* tetragonal intermetallic V8Au [I4/mmm, tetragonal], +2% biaxial strain in the (001) plane: PBEsol (remark: without LO-TO splitting) ω_max(Γ) 330 cm^-1
* rhombohedral Sr4N2HI [R-3m, rhombohedral], on the lattice of Ba4N2HI: HSE06 calculated electronic band gap 2.40 eV
* Zn3S2Te [I-4m2], +1.2% biaxial strain in the (001) plane: PBEsol energy relative to the unstrained structure 1.220 meV per atom, direction-averaged in-plane stress σip (positive for tension) 0.957 GPa
* hexagonal intermetallic Au3Ni [P63/mmc, hexagonal]: MACE-MPA-0 (machine-learned potential) average volume per atom 16.3 Å³/atom